Rb6KO4 in P63mc, no. 186
functional: r2SCAN+rVV10
average Bader charge of Rb: 0.78 e
average Bader charge of K: 0.76 e
average Bader charge of O: -1.36 e

Sr3Pd7Ga2 in R-3m, no. 166
functional: r2SCAN meta-GGA
strontium 4d density of states at the Fermi energy per eV per strontium atom: 0.28
palladium 4d density of states at the Fermi energy per eV per palladium atom: 0.16
gallium 4s density of states at the Fermi energy per eV per gallium atom: 0.050
gallium 4p density of states at the Fermi energy per eV per gallium atom: 0.47

SrIn2Se4 in I422
functional: r2SCAN+rVV10
E_above_hull: 43 meV atom⁻¹
cohesive energy Ec: 3.74 eV atom⁻¹
ρ: 5.20 g cm⁻³

Ba8SrAu6 in R-3, no. 148
functional: r2SCAN+rVV10
average Bader charge of Ba: 0.93 e
average Bader charge of Sr: 1.38 e
average Bader charge of Au: -1.46 e

BaZnGa2Ge in Imm2, no. 44
functional: r2SCAN meta-GGA
ρλ along the worst axis: 45.0 ×10⁻¹⁶ Ω m²

Li4CoH6 in P4/mnc
functional: r2SCAN meta-GGA
ρ: 1.69 g cm⁻³

Na3Li2AlSi2O8 in Cmce, no. 64
functional: r2SCAN meta-GGA
computed direct band gap: 4.91 eV

Sr7CaIr2O12 in R32, no. 155
functional: HSE06 hybrid DFT
computed direct band gap: 1.42 eV